Pca2₁ HfO2 with 6.25% Er on cation sites, compensated by vacancies on 1.56% of O sites (clamped to the polar phase's (111) plane at -2% biaxial strain, in its own lowest orientation, one quasi-random Hf30Er2O63 cell) was studied in r2SCAN+rVV10, where its average Bader charge of Er equals 2.19 e, its average Bader charge of Hf equals 2.72 e and its average Bader charge of O equals -1.37 e.